Computed values

r2SCAN with HSE06 band edges gives Cr(Zn) in wurtzite zinc oxide (P63mc, hexagonal) (each chemical potential set to the energy per atom of the pure element) (remark: not checked against measurements) an energy of defect formation with the Fermi level at the gap centre of -1.47 eV and a defect charge state q (EF at midgap) of 2 e. HSE06 predicts that Zn(Al) in α-alumina (lowest-energy configuration for each charge state) (remark: the supercell may bias an open shell's anisotropy; not checked against measurements) has a slope of the defect formation energy versus biaxial strain in the (001) plane (tensile positive) for charge state 0 of -121 meV/%, a dE_f/dε for uniaxial stress ∥ [100] (ε > 0 in tension, q = 0, min. over orientations) of -59 meV/% and a dE_f/dε for uniaxial stress ∥ [100] (ε > 0 in tension, q = 0, max. over orientations) of -27 meV/%. optB88-vdW//rev-vdW-DF2 predicts that SiBr4(ads) on Mo3Si(110) with Si termination (remark: the same calculation in rev-vdW-DF2 missed its lab check on binding energies) has a ΔG_ads (harmonic approximation, 200 °C, 10 Pa) of 0.54 eV, a ΔG_ads (harmonic approximation, 300 °C, 10 Pa) of 0.79 eV and a ΔG_ads (harmonic approximation, 400 °C, 10 Pa) of 1.03 eV. r2SCAN+rVV10//rev-vdW-DF2 gives the dissociation of adsorbed CH3CH2CH2CH2 into adsorbed CH3CH2CH2CH and adsorbed H on the Ru/Si-terminated (110) surface of CsCl-type RuSi (remark: not checked against measurements) an energy change of the surface reaction, each species adsorbed on its own of 0.43 eV. ωB97M-V//ωB97X-D3(BJ) predicts that the gas-phase dissociative ionization e⁻ + TiCl4(SMe2) → TiCl4 + Me2S⁺ + 2 e⁻ (remark: not checked against measurements) has a thermochemical threshold at 0 K of 9.06 eV. r²SCAN gives an O vacancy in a stack of amorphous Al2O3 between Ru(0001) electrodes (5.4 Å from the electrode's outer plane at interface 1, in the amorphous Al2O3, at a site bonded to 3 Al, 10.5×10¹³ per cm²) (remark: one site in one model; only metastable here; includes a wider rearrangement of the stack; not checked against measurements) a formation energy at the Fermi energy of the electrode, using the O2 molecule as the chemical potential reference of 6.54 eV, a scavenging energy for moving this site's O to an interstitial site inside the electrode (negative = favourable) of 7.48 eV and a ΔE for O transfer from this site to the nearest interface (negative = exothermic) of 3.42 eV. LC-ωPBE-D3(BJ)/SMD//B3LYP-D4 predicts that the aqueous cleavage of the Ti-N bond of Ti(OH)3-NHTi(OH)3 (a cluster model of the oxidised surface of a nitride of Ti) by acetic acid (3 further explicit waters, etchant at 1 mol/L, a path on which the metal first binds the new group) (remark: this method missed its lab check; includes the metal's uptake of water; the metal may hold too few waters; forms with a further bridge, which can be much lower, were left out) has a ΔGRC relative to isolated reactants (T = 25 °C) of -11.9 kJ mol⁻¹, a Gibbs free energy change at 25 °C from the separated reactants to transition state 1 (Ti-O bond-forming step) of 1.7 kJ mol⁻¹, a Gibbs free energy change from the separated reactants to the bond-intact intermediate bearing a new non-water ligand on the metal center at 25 °C of -21.3 kJ mol⁻¹, a Gibbs free energy change ΔG on going from the separated reactants to the second TS (Ti–N scission) at 25 °C of 4.2 kJ mol⁻¹ and a Gibbs free energy of the product complex relative to the separated reactants at 25 °C of -70.6 kJ mol⁻¹. HSE06 ΔSCF gives an O atom (bonded to 1 Si at 1.57 Å and 1 Hf at 1.95 Å with an angle of 165°; 2.6 Å from the defect's centre; 0.7 Å into the amorphous SiO2 from the interface) at an O vacancy (charge -2; 1.8 Å into the monoclinic HfO2 from the interface) in a stack of m-HfO2(001) on a-SiO2 (remark: atoms' shifts narrowly missed their lab check; one small model of the interface) an O 1s chemical shift relative to the same atom in the absence of the defect of -0.62 eV. LAK on r2SCAN geometries gives an O atom (bonded to 1 In, 1 Ga and 2 Zn; to 1 In and 2 Zn without the defect; 3.66 Å from the defect) at interstitial H (charge -1; as a hydroxyl; nearest metals Zn at 2.6 Å, Zn at 2.7 Å, In at 2.7 Å, Ga at 3.1 Å and Ga at 3.3 Å) in amorphous-phase InGaZnO4 (remark: such values missed their lab check; a learned potential made the glass; metals trap two of the electrons, and in HSE06 such forms are almost never as stable as charge +1; includes a lasting rearrangement of the glass) a C_Q (e²qQ/h) of ¹⁷O of -2.06 MHz. TASK predicts that complex of one oxygen vacancy and 2 hydrogen atoms near the a-Al2O3/a-InGaZn4O7 interface (d_int = 0.2 Å (in a-InGaZn4O7, from interface #2)) (remark: one site in one model; shallow levels aren't counted; the passivant doesn't stay bonded at the defect; includes a wider rearrangement of the stack) has a stable charge state at the VBM of amorphous InGaZn4O7 of 4 e and a q(EF = E_CBM), a-InGaZn4O7 of 2 e. CCSD(T)//ωB97X-D3(BJ) gives the gas-phase dissociative ionization e⁻ + ZnEt(OMe) → Zn(OMe) + C2H5⁺ + 2 e⁻ (remark: not checked against measurements) a thermochemical threshold at 0 K of 11.18 eV. LDA predicts that a rutile TiO2 supercell (8 formula units) containing 1 oxygen vacancy and 2 Al substituting for Ti (most energetically favorable configuration examined, (101) film with -2% biaxial misfit strain, symmetry P1, ideal rutile parent-cell axes) (remark: the same calculation in PBEsol on the r2SCAN+rVV10 structure missed its lab check) has an electronic dielectric constant along a of 5.76, an ion-clamped dielectric constant along b of 5.71 and a clamped-ion dielectric constant in the c direction of 6.56. ωB97M-V//PBE0-D3(BJ) gives the gas-phase reaction SiClI3 → SiClI2 + I a reaction enthalpy ΔrH at T = 298 K of 272.5 kJ mol⁻¹. rev-vdW-DF2 gives splitting of CHNH* into CH* + NH* on the mixed nickel/silicon-terminated NiSi(111) surface (remark: this method missed its lab check) an activation energy (Ea) relative to the adsorbed reactant state of 1.04 eV. rev-vdW-DF2 gives the reaction TaCl5* + Si* → TaCl4* + SiCl* on Si-terminated TaSi2(10-12) (remark: the barrier may be far too high, as the path may not begin at the reactant's lowest pose) a Ta-Cl bond length in the transition state (breaking bond) of 2.44 angstrom, a TS Cl···Si distance (bond formation) of 2.75 angstrom, an imaginary frequency of the transition state (magnitude, rigid slab) of 31 cm-1, a q_Bader(ads) at the TS of -1.04 e and a zero-point vibrational energy correction to the forward reaction barrier of -0.03 eV. HSE06-D3(BJ)//r2SCAN+rVV10 predicts that the reaction GeH4(g) → GeH3* + H* (dissociative adsorption) at the two atoms of one dimer (bare Si and bare Si) on clean Si(001)-2×1, with one As atom just under the site (2.36 nm² cell) (remark: not checked against measurements; its electronic state is in doubt) has a reactant adsorption energy (negative if bound) of -0.53 eV and an E_rxn (product vs. separated reactants) of -2.23 eV. r2SCAN ΔSCF on r2SCAN+rVV10 geometries gives a surface O atom (bonded to H and Hf, and to Sn of the adsorbate; 0.1 Å above the adsorbate-free surface's top heavy atom) beside reacted Sn(NMe2)4 (turned into C8H25N4Sn (with H from the slab, on Hf and O)) on hydroxylated monoclinic HfO2 (-111) facet with 2.3 terminal OH and 2.3 μ-OH groups per nm² (surface coverage 0.76 nm⁻²) (remark: its lab check passed, but had no case like this; other products may be lower) an EB(O 1s) (adsorbate-free surface E_vac = 0, calibrated to one experimental line) of 537.36 eV, an O 1s core-level shift with respect to the substrate line of 2.15 eV, an O 1s CLS in the initial-state approximation, relative to the substrate peak of 1.29 eV and a final-state component of the O 1s CLS (referenced to the substrate line) of 0.86 eV. PBE0-D3(BJ)//ωB97X-D3(BJ) gives the gas-phase dissociation InCl(OH) → In(OH) + Cl (remark: not checked against measurements) a bond cleavage energy at 0 K of 2.08 eV. optB88-vdW//rev-vdW-DF2 predicts that the reaction Rh(acac)(CO)2* → Rh(CH3C(O)CHC(CH2)O)(CO)2* + H* on Rh(111) precovered with 5.1 H per nm² (1.57 nm² cell, acac: acetylacetonate) (remark: the same calculation in rev-vdW-DF2 missed its lab check on clean surfaces' barriers) has an activation energy (Ea) relative to the adsorbed reactant state of 0.48 eV, an ETS − E(gas-phase reactant) of -2.73 eV and an ETS(covered) − ETS(clean), both relative to the gas phase of 0.11 eV. RPBE//r2SCAN+rVV10 gives the reaction Ga* + F* + CH3OH(g) → Ga(OCH3)* + HF(g) at a top Ga atom (originally bonded to 5 F) on GaF3(01-12) at its fivefold site (2.01 nm² cell) (remark: not checked against measurements) a reaction energy of the ligand's uptake of 0.07 eV. rev-vdW-DF2//r2SCAN+rVV10 gives the reaction Co* + CO(g) → Co(CO)(g) at the added Co atom (originally bonded to 3 Co) on adatom on Co(0001) (1.31 nm² supercell) (remark: not checked against measurements) an energy change of the overall reaction per etched atom of 1.97 eV. HSE06 predicts that an O vacancy near the Al2O3/4H-SiC(0001) interface (0.5 Å into the amorphous Al2O3 from interface 2, the C face, (000-1), of 4H-SiC against Al2O3, at a site bonded to 1 Al + 1 C) (remark: one site in one model; this method missed its lab check) has an A_iso(C-13) at the site of maximum spin density, q = +1 of 87.4 MHz. ωB97M-V/SMD//B3LYP-D4 with no outer waters predicts that the aqueous conversion of [Ce(NH3)(OH)(H2O)7]³⁺ (capped square antiprismatic, singlet) to [Ce(NH3)(OH)(H2O)5]³⁺ (capped trigonal prismatic, singlet) (reaction balanced with liquid water) (remark: not checked against measurements) has a standard-state Gibbs free energy change (25 °C) of -0.2 kJ mol⁻¹. PBEsol (partly with r2SCAN force constants) + T-matrix predicts that Mg on C's site in C (Fd-3m) (charge +1, 3 unpaired electrons) (remark: not checked against measurements; leaves out scattering by the defect's spin or reorientation; from a small supercell, whose images affect the defect strongly) has a resonance frequency for phonon scattering of 6.9 THz.